A neutral Sn vacancy in Sc4Ru2GaSn (R-3m) (32-atom cell, from the pure elements) was studied in hybrid DFT (HSE06) (remark: doubtful: it includes the strain energy of another functional's geometry), where its ΔEf equals 1.2 eV. Barium on the tantalum site (Ba_{Ta}) in WC-type tantalum nitride (site fraction 1/18) was studied in r2SCAN+SOC, where its near-Fermi-level density of states (DOS, window half-width ≈ 0.4 eV) equals 0.180 states/eV per atom. Within vdW-DF, NaZr3O6 (Cm) is found to have a near-Fermi-level density of states (DOS, window half-width ≈ 0.4 eV) of 0.354 states/eV per atom. Within DFT-PBEsol, a neutral zinc vacancy (V_{Zn}) (site 1 of 2) in CdZn2S3 (R3m) (supercell size: 24 atoms) is found to have a computed largest Eg near the Fermi energy of 1.595 eV and a computed ε(lowest unoccupied) − ε(highest occupied) of 0.000 eV. Within DFT (LDA), the (100) surface of ZrNiCuSi2 (I-4m2) (3.7 Å film) is found to have a near-Fermi-level density of states (DOS, window half-width ≈ 0.2 eV) of 0.549 states/eV per atom. A neutral silicon vacancy (V_{Si}) (site 3 of 7) in GeSi13 (P1) (supercell size: 42 atoms) was studied in DFT (LDA), where its computed ε(lowest unoccupied) − ε(highest occupied) equals 0.000 eV. YbZnPb(10-10) (P63mc) (16.3 Å thick film) was studied in GAM, where its near-Fermi-level density of states (DOS, window half-width ≈ 0.2 eV) equals 0.469 states/eV per atom. Within BEEF-vdW, gallium on the boron site (Ga_{B}) in molybdenum iron boride (P4/mbm) (site fraction 1/12) is found to have a near-Fermi-level density of states (DOS, window half-width ≈ 0.4 eV) of 0.573 states/eV per atom, a spin polarisation near the Fermi level of -16.71 %, a net μ_spin per cell of 11.69 Bohr magnetons and a largest atomic spin magnetic moment of 1.862 Bohr magnetons.